DFT results

half-Heusler RuSbV | the relaxation of a second structure type (r²SCAN) | computed change of the functional's gap to the ZrBeSi-type form: -0.45 eV | change of volume to the ZrBeSi-type form: -5.6 %
GeTi in Pnma | GGA-PBEsol | shear modulus: 80 GPa | Young's modulus: 202 GPa
2H-LiS$_{2}$Ta in P6$_{3}$/mmc | r²SCAN | volume: 15.7 Å³ per atom
Bi2O2(SO4) in C2/c | r²SCAN+rVV10 | density: 7.80 g/cm³ | energy above competing phases: -60 meV/atom | cohesive energy: 4.36 eV/atom